Relaxed structures from a DFT study of the reaction AsH2C(CH3)3(g) → AsHC(CH3)3* + H* (dissociative adsorption) at the two atoms of one dimer (bare As and bare As) on clean GaAs(001)-β2(2×4)

They can include metastable forms and reference structures, such as a clean host or a free molecule. Learned potentials proposed many of the starting structures, and made any amorphous part.

A slab (As57C4Ga44H35), relaxed in r2SCAN+rVV10 with the first 56 atoms held:
140
Lattice="15.9741 0 0 0 15.9741 0 0 0 27.5" pbc="T T F"
H 0.833 0 6
H 3.16 0 6
H 7.154 0 6
H 8.82 0 6
H 11.147 0 6
H 15.141 0 6
H 3.16 3.994 6
H 4.827 3.994 6
H 7.154 3.994 6
H 11.147 3.994 6
H 12.814 3.994 6
H 15.141 3.994 6
H 0.833 7.987 6
H 3.16 7.987 6
H 7.154 7.987 6
H 8.82 7.987 6
H 11.147 7.987 6
H 15.141 7.987 6
H 3.16 11.981 6
H 4.827 11.981 6
H 7.154 11.981 6
H 11.147 11.981 6
H 12.814 11.981 6
H 15.141 11.981 6
As 1.997 0 6.994
As 5.99 0 6.994
As 9.984 0 6.994
As 13.977 0 6.994
As 1.997 3.994 6.994
As 5.99 3.994 6.994
As 9.984 3.994 6.994
As 13.977 3.994 6.994
As 1.997 7.987 6.994
As 5.99 7.987 6.994
As 9.984 7.987 6.994
As 13.977 7.987 6.994
As 1.997 11.981 6.994
As 5.99 11.981 6.994
As 9.984 11.981 6.994
As 13.977 11.981 6.994
Ga 1.997 1.997 8.406
Ga 5.99 1.997 8.406
Ga 9.984 1.997 8.406
Ga 13.977 1.997 8.406
Ga 1.997 5.99 8.406
Ga 5.99 5.99 8.406
Ga 9.984 5.99 8.406
Ga 13.977 5.99 8.406
Ga 1.997 9.984 8.406
Ga 5.99 9.984 8.406
Ga 9.984 9.984 8.406
Ga 13.977 9.984 8.406
Ga 1.997 13.977 8.406
Ga 5.99 13.977 8.406
Ga 9.984 13.977 8.406
Ga 13.977 13.977 8.406
As 4.014 2.01 9.809
As 11.973 1.962 9.76
As 0.047 2.075 9.76
As 8.003 2.08 9.804
As 8.001 5.908 9.801
As 4.015 5.981 9.813
As 4.015 9.992 9.81
As 11.973 9.954 9.759
As 0.047 10.064 9.76
As 8.003 10.057 9.804
As 8.004 13.893 9.806
As 4.015 13.965 9.811
As 12.047 5.993 9.908
As 15.956 5.954 9.896
As 15.955 13.939 9.9
As 12.049 13.977 9.906
Ga 8.054 0 11.066
Ga 8.055 7.978 11.076
Ga 4.08 0.001 11.155
Ga 12.331 0.073 11.231
Ga 15.789 0.105 11.166
Ga 4.085 7.988 11.164
Ga 12.301 8.07 11.238
Ga 15.793 8.091 11.16
Ga 12.166 3.884 11.277
Ga 15.934 3.924 11.346
Ga 4.108 3.994 11.291
Ga 8.046 3.997 11.346
Ga 12.198 11.876 11.274
Ga 4.106 11.977 11.289
Ga 8.052 11.973 11.345
Ga 15.922 11.908 11.353
As 10.126 7.983 12.413
As 10.148 15.968 12.417
As 1.953 0.012 12.453
As 6.09 -0.001 12.466
As 1.952 8.001 12.455
As 6.093 7.98 12.476
As 10.061 3.988 12.749
As 14.076 0.74 12.82
As 14.037 3.273 12.79
As 2.094 3.993 12.767
As 6.066 3.999 12.848
As 14.076 8.722 12.806
As 14.036 11.256 12.816
As 2.095 11.976 12.764
As 6.068 11.974 12.847
As 10.083 11.965 12.775
Ga 9.475 1.85 13.79
Ga 2.687 1.853 13.82
Ga 2.679 6.145 13.806
Ga 2.69 9.84 13.824
Ga 9.46 9.825 13.813
Ga 2.676 14.127 13.801
Ga 9.472 14.114 13.797
Ga 9.751 6.147 13.967
Ga 6.085 1.798 14.097
Ga 6.107 6.192 14.123
Ga 6.093 9.773 14.113
Ga 6.083 14.175 14.098
H 13.165 5.765 14.224
As 12.028 6.124 15.146
H 12.232 3.13 15.441
As 4.142 1.249 15.607
As 8.038 1.255 15.601
As 4.129 6.726 15.599
As 8.043 6.699 15.608
As 4.139 9.235 15.614
As 8.041 9.212 15.63
As 4.131 14.716 15.596
As 8.035 14.718 15.604
H 12.557 7.433 15.669
H 14.358 4.385 16.096
H 10.677 3.6 16.17
C 11.756 3.548 16.333
C 12.335 4.913 16.693
C 13.834 4.819 16.95
H 11.932 2.855 17.162
H 14.27 5.795 17.171
H 10.528 5.642 17.679
H 14.007 4.173 17.817
C 11.595 5.522 17.88
H 12.007 6.494 18.159
H 11.697 4.857 18.742

A slab (As57C4Ga44H35), relaxed in r2SCAN+rVV10 with the first 56 atoms held:
140
Lattice="15.9741 0 0 0 15.9741 0 0 0 27.5" pbc="T T F"
H 0.833 0 6
H 3.16 0 6
H 7.154 0 6
H 8.82 0 6
H 11.147 0 6
H 15.141 0 6
H 3.16 3.994 6
H 4.827 3.994 6
H 7.154 3.994 6
H 11.147 3.994 6
H 12.814 3.994 6
H 15.141 3.994 6
H 0.833 7.987 6
H 3.16 7.987 6
H 7.154 7.987 6
H 8.82 7.987 6
H 11.147 7.987 6
H 15.141 7.987 6
H 3.16 11.981 6
H 4.827 11.981 6
H 7.154 11.981 6
H 11.147 11.981 6
H 12.814 11.981 6
H 15.141 11.981 6
As 1.997 0 6.994
As 5.99 0 6.994
As 9.984 0 6.994
As 13.977 0 6.994
As 1.997 3.994 6.994
As 5.99 3.994 6.994
As 9.984 3.994 6.994
As 13.977 3.994 6.994
As 1.997 7.987 6.994
As 5.99 7.987 6.994
As 9.984 7.987 6.994
As 13.977 7.987 6.994
As 1.997 11.981 6.994
As 5.99 11.981 6.994
As 9.984 11.981 6.994
As 13.977 11.981 6.994
Ga 1.997 1.997 8.406
Ga 5.99 1.997 8.406
Ga 9.984 1.997 8.406
Ga 13.977 1.997 8.406
Ga 1.997 5.99 8.406
Ga 5.99 5.99 8.406
Ga 9.984 5.99 8.406
Ga 13.977 5.99 8.406
Ga 1.997 9.984 8.406
Ga 5.99 9.984 8.406
Ga 9.984 9.984 8.406
Ga 13.977 9.984 8.406
Ga 1.997 13.977 8.406
Ga 5.99 13.977 8.406
Ga 9.984 13.977 8.406
Ga 13.977 13.977 8.406
As 4.014 2.003 9.807
As 11.972 1.966 9.762
As 0.046 2.077 9.759
As 8.004 2.076 9.805
As 8.005 5.922 9.813
As 4.014 5.975 9.808
As 4.014 9.992 9.808
As 11.97 9.952 9.768
As 0.049 10.063 9.752
As 8.004 10.063 9.806
As 8.005 13.885 9.813
As 4.015 13.963 9.81
As 15.954 5.949 9.896
As 12.047 5.994 9.907
As 15.958 13.948 9.892
As 12.046 13.981 9.905
Ga 8.064 8 11.095
Ga 15.799 8.09 11.149
Ga 8.054 15.968 11.068
Ga 12.328 0.077 11.232
Ga 15.786 0.109 11.164
Ga 4.081 7.983 11.152
Ga 12.297 8.058 11.247
Ga 4.08 15.97 11.155
Ga 12.196 3.892 11.273
Ga 4.101 3.987 11.284
Ga 8.048 3.996 11.345
Ga 12.166 11.885 11.282
Ga 15.947 11.917 11.329
Ga 4.112 11.976 11.288
Ga 15.919 3.92 11.351
Ga 8.057 11.965 11.364
As 1.952 0.009 12.45
As 10.146 0.006 12.421
As 1.95 7.994 12.442
As 6.079 7.983 12.471
As 10.133 8.008 12.451
As 6.088 15.966 12.467
As 14.076 0.737 12.818
As 14.033 3.276 12.814
As 2.089 3.983 12.759
As 6.059 3.985 12.843
As 10.079 3.982 12.777
As 14.087 8.742 12.787
As 14.056 11.28 12.77
As 10.075 11.946 12.79
As 2.096 11.975 12.758
As 6.062 11.963 12.851
Ga 2.682 1.847 13.821
Ga 9.457 1.844 13.816
Ga 2.658 6.134 13.797
Ga 9.442 6.131 13.791
Ga 2.663 9.833 13.82
Ga 2.674 14.124 13.799
Ga 9.489 14.109 13.787
Ga 9.708 9.807 14.035
Ga 6.078 1.785 14.103
Ga 6.053 6.184 14.1
Ga 6.058 9.764 14.12
Ga 6.08 14.163 14.094
H 13.002 7.188 15.119
H 13.003 10.463 15.111
As 4.134 1.243 15.61
As 8.023 1.232 15.619
As 4.097 6.722 15.599
As 7.997 6.718 15.608
H 11.333 6.836 15.622
As 4.093 9.231 15.614
As 7.959 9.23 15.622
As 11.711 9.886 15.632
As 4.129 14.709 15.595
As 8.038 14.696 15.593
C 12.334 7.101 15.978
H 14.411 8.801 16.543
H 12.686 6.276 16.604
H 11.407 10.936 16.67
C 12.293 8.377 16.81
C 13.678 8.718 17.348
H 10.267 8.056 17.553
C 11.271 8.255 17.934
H 13.676 9.65 17.915
H 14.004 7.918 18.02
H 11.554 7.417 18.579
H 11.233 9.156 18.55

A slab (As57C4Ga44H35), relaxed in r2SCAN+rVV10 with the first 56 atoms held:
140
Lattice="15.9741 0 0 0 15.9741 0 0 0 27.5" pbc="T T F"
H 0.833 0 6
H 3.16 0 6
H 7.154 0 6
H 8.82 0 6
H 11.147 0 6
H 15.141 0 6
H 3.16 3.994 6
H 4.827 3.994 6
H 7.154 3.994 6
H 11.147 3.994 6
H 12.814 3.994 6
H 15.141 3.994 6
H 0.833 7.987 6
H 3.16 7.987 6
H 7.154 7.987 6
H 8.82 7.987 6
H 11.147 7.987 6
H 15.141 7.987 6
H 3.16 11.981 6
H 4.827 11.981 6
H 7.154 11.981 6
H 11.147 11.981 6
H 12.814 11.981 6
H 15.141 11.981 6
As 1.997 0 6.994
As 5.99 0 6.994
As 9.984 0 6.994
As 13.977 0 6.994
As 1.997 3.994 6.994
As 5.99 3.994 6.994
As 9.984 3.994 6.994
As 13.977 3.994 6.994
As 1.997 7.987 6.994
As 5.99 7.987 6.994
As 9.984 7.987 6.994
As 13.977 7.987 6.994
As 1.997 11.981 6.994
As 5.99 11.981 6.994
As 9.984 11.981 6.994
As 13.977 11.981 6.994
Ga 1.997 1.997 8.406
Ga 5.99 1.997 8.406
Ga 9.984 1.997 8.406
Ga 13.977 1.997 8.406
Ga 1.997 5.99 8.406
Ga 5.99 5.99 8.406
Ga 9.984 5.99 8.406
Ga 13.977 5.99 8.406
Ga 1.997 9.984 8.406
Ga 5.99 9.984 8.406
Ga 9.984 9.984 8.406
Ga 13.977 9.984 8.406
Ga 1.997 13.977 8.406
Ga 5.99 13.977 8.406
Ga 9.984 13.977 8.406
Ga 13.977 13.977 8.406
As 4.014 2.009 9.809
As 11.973 1.962 9.76
As 0.047 2.075 9.76
As 8.003 2.08 9.804
As 8.001 5.908 9.801
As 4.015 5.981 9.813
As 4.015 9.992 9.81
As 11.973 9.954 9.759
As 0.047 10.064 9.76
As 8.003 10.056 9.804
As 8.004 13.893 9.806
As 4.015 13.965 9.811
As 12.046 5.993 9.908
As 15.957 5.954 9.895
As 15.955 13.94 9.901
As 12.049 13.977 9.907
Ga 8.054 0 11.066
Ga 8.056 7.978 11.078
Ga 4.08 0.001 11.155
Ga 12.33 0.073 11.232
Ga 15.789 0.106 11.166
Ga 4.085 7.988 11.164
Ga 12.301 8.069 11.238
Ga 15.793 8.091 11.16
Ga 12.165 3.884 11.276
Ga 15.934 3.925 11.344
Ga 4.108 3.994 11.291
Ga 8.045 3.997 11.345
Ga 12.198 11.875 11.275
Ga 4.106 11.978 11.289
Ga 8.052 11.973 11.345
Ga 15.923 11.907 11.353
As 10.127 7.981 12.416
As 10.147 15.967 12.418
As 1.953 0.012 12.453
As 6.089 -0.001 12.466
As 1.952 8 12.455
As 6.093 7.981 12.476
As 10.06 3.988 12.749
As 14.077 0.743 12.819
As 14.037 3.275 12.788
As 2.094 3.993 12.766
As 6.066 3.999 12.848
As 14.076 8.721 12.805
As 14.036 11.255 12.815
As 2.095 11.976 12.764
As 6.068 11.974 12.847
As 10.082 11.965 12.776
Ga 9.475 1.85 13.789
Ga 2.687 1.853 13.82
Ga 2.679 6.144 13.805
Ga 2.688 9.839 13.824
Ga 9.46 9.825 13.813
Ga 2.677 14.127 13.801
Ga 9.468 14.114 13.798
Ga 9.748 6.145 13.971
Ga 6.084 1.799 14.097
Ga 6.105 6.192 14.121
Ga 6.092 9.774 14.113
Ga 6.081 14.176 14.098
H 13.157 5.779 14.212
As 12.026 6.123 15.147
H 12.229 3.124 15.419
As 4.141 1.25 15.607
As 8.038 1.256 15.6
As 4.127 6.726 15.599
As 8.038 6.7 15.609
As 4.138 9.236 15.614
As 8.04 9.213 15.63
As 4.13 14.716 15.597
As 8.032 14.719 15.606
H 12.552 7.432 15.675
H 14.366 4.369 16.04
H 10.685 3.598 16.168
C 11.766 3.539 16.319
C 12.358 4.898 16.68
C 13.861 4.798 16.907
H 11.947 2.84 17.141
H 14.305 5.771 17.126
H 10.572 5.62 17.706
H 14.049 4.144 17.765
C 11.642 5.498 17.886
H 12.06 6.468 18.163
H 11.763 4.826 18.741

A slab (As57C4Ga44H35), relaxed in r2SCAN+rVV10 with the first 56 atoms held:
140
Lattice="15.9741 0 0 0 15.9741 0 0 0 27.5" pbc="T T F"
H 0.833 0 6
H 3.16 0 6
H 7.154 0 6
H 8.82 0 6
H 11.147 0 6
H 15.141 0 6
H 3.16 3.994 6
H 4.827 3.994 6
H 7.154 3.994 6
H 11.147 3.994 6
H 12.814 3.994 6
H 15.141 3.994 6
H 0.833 7.987 6
H 3.16 7.987 6
H 7.154 7.987 6
H 8.82 7.987 6
H 11.147 7.987 6
H 15.141 7.987 6
H 3.16 11.981 6
H 4.827 11.981 6
H 7.154 11.981 6
H 11.147 11.981 6
H 12.814 11.981 6
H 15.141 11.981 6
As 1.997 0 6.994
As 5.99 0 6.994
As 9.984 0 6.994
As 13.977 0 6.994
As 1.997 3.994 6.994
As 5.99 3.994 6.994
As 9.984 3.994 6.994
As 13.977 3.994 6.994
As 1.997 7.987 6.994
As 5.99 7.987 6.994
As 9.984 7.987 6.994
As 13.977 7.987 6.994
As 1.997 11.981 6.994
As 5.99 11.981 6.994
As 9.984 11.981 6.994
As 13.977 11.981 6.994
Ga 1.997 1.997 8.406
Ga 5.99 1.997 8.406
Ga 9.984 1.997 8.406
Ga 13.977 1.997 8.406
Ga 1.997 5.99 8.406
Ga 5.99 5.99 8.406
Ga 9.984 5.99 8.406
Ga 13.977 5.99 8.406
Ga 1.997 9.984 8.406
Ga 5.99 9.984 8.406
Ga 9.984 9.984 8.406
Ga 13.977 9.984 8.406
Ga 1.997 13.977 8.406
Ga 5.99 13.977 8.406
Ga 9.984 13.977 8.406
Ga 13.977 13.977 8.406
As 4.011 2.004 9.801
As 11.974 1.958 9.756
As 0.047 2.077 9.758
As 8.004 2.073 9.803
As 8.007 5.915 9.822
As 4.024 5.994 9.828
As 11.968 9.927 9.765
As 4.017 9.975 9.81
As 8.004 10.048 9.806
As 0.046 10.067 9.757
As 8.002 13.901 9.797
As 4.006 13.983 9.793
As 12.037 6.002 9.925
As 15.955 5.951 9.898
As 15.956 13.94 9.896
As 12.052 13.988 9.891
Ga 8.06 7.987 11.111
Ga 8.054 15.971 11.075
Ga 4.079 0.004 11.156
Ga 12.327 0.075 11.234
Ga 15.785 0.105 11.159
Ga 4.131 7.992 11.207
Ga 15.777 8.095 11.155
Ga 12.221 11.881 11.222
Ga 4.073 11.988 11.238
Ga 12.209 3.88 11.26
Ga 15.919 3.92 11.349
Ga 4.097 3.984 11.275
Ga 12.277 8.065 11.297
Ga 15.917 11.911 11.35
Ga 8.04 11.977 11.322
Ga 8.046 3.982 11.352
As 1.951 0.015 12.45
As 1.953 8.008 12.436
As 10.144 15.967 12.424
As 6.087 15.957 12.466
As 6.14 7.993 12.57
As 10.089 7.999 12.563
As 2.088 11.982 12.75
As 10.129 11.989 12.666
As 14.078 0.733 12.816
As 14.036 3.27 12.811
As 10.104 3.922 12.758
As 2.089 3.987 12.758
As 6.043 3.95 12.829
As 14.08 8.733 12.823
As 14.026 11.271 12.8
As 6.013 11.992 12.763
Ga 9.456 1.812 13.843
Ga 2.682 1.851 13.823
Ga 9.463 6.017 13.825
Ga 2.657 6.145 13.783
Ga 2.676 9.847 13.811
Ga 9.459 9.976 13.837
Ga 2.673 14.127 13.795
Ga 9.486 14.072 13.753
Ga 6.084 1.764 14.112
Ga 6.068 6.111 14.13
Ga 6.064 9.885 14.121
Ga 6.07 14.136 14.069
As 8.014 1.123 15.623
As 4.135 1.236 15.612
As 4.1 6.739 15.584
As 4.123 9.243 15.604
H 7.982 11.582 15.599
As 8.03 14.552 15.555
As 4.133 14.702 15.59
As 8.016 6.406 15.66
As 7.993 10.051 15.697
As 8.126 4.081 16.437
H 9.594 4.146 16.839
H 5.411 3.701 17.604
H 5.681 5.447 17.735
C 5.901 4.481 18.194
C 7.401 4.244 18.314
H 7.179 2.079 18.473
H 7.897 6.345 18.611
H 8.747 2.68 19.031
C 7.678 2.903 18.987
C 8.071 5.375 19.08
H 5.446 4.478 19.19
H 9.148 5.223 19.165
H 7.302 2.935 20.015
H 7.656 5.416 20.094

A slab (As57C4Ga44H35), relaxed in r2SCAN+rVV10 with the first 56 atoms held:
140
Lattice="15.9741 0 0 0 15.9741 0 0 0 27.5" pbc="T T F"
H 0.833 0 6
H 3.16 0 6
H 7.154 0 6
H 8.82 0 6
H 11.147 0 6
H 15.141 0 6
H 3.16 3.994 6
H 4.827 3.994 6
H 7.154 3.994 6
H 11.147 3.994 6
H 12.814 3.994 6
H 15.141 3.994 6
H 0.833 7.987 6
H 3.16 7.987 6
H 7.154 7.987 6
H 8.82 7.987 6
H 11.147 7.987 6
H 15.141 7.987 6
H 3.16 11.981 6
H 4.827 11.981 6
H 7.154 11.981 6
H 11.147 11.981 6
H 12.814 11.981 6
H 15.141 11.981 6
As 1.997 0 6.994
As 5.99 0 6.994
As 9.984 0 6.994
As 13.977 0 6.994
As 1.997 3.994 6.994
As 5.99 3.994 6.994
As 9.984 3.994 6.994
As 13.977 3.994 6.994
As 1.997 7.987 6.994
As 5.99 7.987 6.994
As 9.984 7.987 6.994
As 13.977 7.987 6.994
As 1.997 11.981 6.994
As 5.99 11.981 6.994
As 9.984 11.981 6.994
As 13.977 11.981 6.994
Ga 1.997 1.997 8.406
Ga 5.99 1.997 8.406
Ga 9.984 1.997 8.406
Ga 13.977 1.997 8.406
Ga 1.997 5.99 8.406
Ga 5.99 5.99 8.406
Ga 9.984 5.99 8.406
Ga 13.977 5.99 8.406
Ga 1.997 9.984 8.406
Ga 5.99 9.984 8.406
Ga 9.984 9.984 8.406
Ga 13.977 9.984 8.406
Ga 1.997 13.977 8.406
Ga 5.99 13.977 8.406
Ga 9.984 13.977 8.406
Ga 13.977 13.977 8.406
As 4.01 2.005 9.8
As 11.974 1.961 9.757
As 0.047 2.077 9.759
As 8.004 2.076 9.803
As 8.008 5.914 9.823
As 4.024 5.993 9.829
As 11.969 9.929 9.763
As 4.015 9.979 9.807
As 8.005 10.045 9.806
As 0.046 10.064 9.759
As 8.001 13.898 9.796
As 4.006 13.983 9.793
As 12.037 6.003 9.926
As 15.956 5.951 9.898
As 15.956 13.938 9.897
As 12.053 13.987 9.889
Ga 8.064 7.985 11.115
Ga 8.052 15.971 11.068
Ga 4.074 0.005 11.154
Ga 12.337 0.074 11.228
Ga 15.787 0.105 11.16
Ga 4.125 7.997 11.201
Ga 15.781 8.093 11.16
Ga 12.224 11.881 11.221
Ga 4.07 11.989 11.238
Ga 12.207 3.882 11.266
Ga 4.096 3.983 11.279
Ga 12.276 8.068 11.295
Ga 8.04 11.975 11.321
Ga 15.922 3.92 11.351
Ga 8.048 3.984 11.356
Ga 15.918 11.908 11.351
As 1.957 8.001 12.444
As 10.149 15.957 12.406
As 1.95 0.014 12.451
As 6.085 15.965 12.461
As 6.133 8.004 12.56
As 10.095 7.989 12.564
As 10.13 11.983 12.664
As 14.079 0.733 12.818
As 14.037 3.271 12.812
As 10.098 3.914 12.773
As 2.091 3.986 12.763
As 6.046 3.952 12.834
As 14.079 8.731 12.821
As 14.027 11.27 12.803
As 2.089 11.975 12.752
As 6.011 11.99 12.762
Ga 9.49 14.069 13.738
Ga 2.686 1.849 13.826
Ga 9.459 1.784 13.835
Ga 2.66 6.141 13.802
Ga 2.682 9.84 13.819
Ga 9.462 9.966 13.835
Ga 2.67 14.123 13.793
Ga 9.47 6.01 13.853
Ga 6.083 1.762 14.118
Ga 6.042 6.123 14.115
Ga 6.065 9.884 14.128
Ga 6.055 14.139 14.054
H 7.994 11.634 15.531
As 8.025 14.565 15.543
As 8.025 1.087 15.62
As 4.137 1.232 15.617
As 7.971 6.528 15.609
As 4.105 6.724 15.607
As 4.127 9.232 15.615
As 4.131 14.698 15.586
H 8.594 3.641 15.707
As 7.997 10.108 15.693
H 10.922 4.145 16.497
As 7.818 4.396 16.78
H 10.647 5.876 16.779
C 10.698 4.896 17.26
H 9.758 2.417 17.987
C 9.416 4.571 18.011
H 11.54 4.922 17.96
H 8.988 6.639 18.549
C 9.536 3.214 18.701
C 9.092 5.661 19.026
H 8.621 2.946 19.232
H 10.352 3.247 19.432
H 8.169 5.446 19.57
H 9.901 5.732 19.761
